Simulation summary

| Crystal | Symmetry | expt. | Functional | E_form [eV atom⁻¹] |
|---|---|---|---|---|
| trigonal CrHfTiO7 | No. 147 | - | r2SCAN+rVV10 | -2.83 |
| rhombohedral trinickel diselenide | No. 155 | formation enthalpy = -179.5 kJ/mol (298.15 K, direct reaction calorimetry) | r²SCAN | -0.29 |
| monoclinic SrZnSn2 | No. 11 | - | r²SCAN | -0.46 |
| monoclinic Ba2V2Se5 | No. 12 | - | r²SCAN | -1.49 |
| Ba2GeO3 | P213 | - | r²SCAN | -2.43 |
| rhombohedral Cs3K7BaSb4 | No. 160 | - | r²SCAN | -0.65 |
| trigonal Hf3WN6 | No. 163 | - | r²SCAN | -1.32 |
| triclinic HfO(CO3) | No. 2 | - | r2SCAN+rVV10 | -2.56 |